Computed values

Calculations on Ta<sub>5</sub>B<sub>2</sub>P (Fmmm, orthorhombic) with DFT (PBEsol) yield a density of states N(E) averaged over approximately E<sub>F</sub> ± 0.4 eV of 0.218 states/eV per atom.
Calculations on Mg4Hf2Zr2Cu3AgIn4 (Cmm2) with DFT (PBEsol) yield an atomic volume of 18.8 Å^3/atom.
Calculations on an isolated sheet of ZrSn<sub>3</sub>Se<sub>8</sub> (P2/m, monoclinic) (1 layer thick) with HSE06+D3 yield an ionisation energy of 6.65 eV.
With DFT (PBEsol), we obtain for a neutral N vacancy (V<sub>N</sub>) (site 1 of 7) in YSc<sub>5</sub>AlN<sub>7</sub> (Cm, monoclinic) (28-atom supercell, referenced to the pure elements) a formation enthalpy of 3.64 eV.
With HSE06 hybrid DFT, we obtain for a (100) slab of Ba<sub>2</sub>CdBi<sub>2</sub> (Cmc2<sub>1</sub>, orthorhombic) (t<sub>film</sub> = 5.0 Å) a theoretical bandgap energy of 1.33 eV.
Calculations on Ti<sub>3</sub>Co (Cmcm, orthorhombic) with HSEsol yield a density of states N(E) averaged over approximately E<sub>F</sub> ± 0.4 eV of 0.830 states/eV per atom.
Calculations on a (100) slab of AgPSe (Pnma, orthorhombic) (t<sub>film</sub> = 12.3 Å) with r2SCAN+SOC yield a density of states N(E) averaged over approximately E<sub>F</sub> ± 0.2 eV of 0.143 states/eV per atom.
Calculations on an isolated sheet of Nb<sub>2</sub>Sn<sub>3</sub>S<sub>7</sub>Se<sub>3</sub> (Cm, monoclinic) (1 layer thick) with r2SCAN+D3(BJ) yield a conduction band minimum below the vacuum level of 5.56 eV.